DFT (r2SCAN) gives copper germanium sulphide (space group Cmc21) an intrinsic coercive field Ec (upper bound) of 35.3 MV/cm.
DFT (r2SCAN) gives Ag2GeS3 (space group Cmc21) an intrinsic coercive field Ec (upper bound) of 32.0 MV/cm.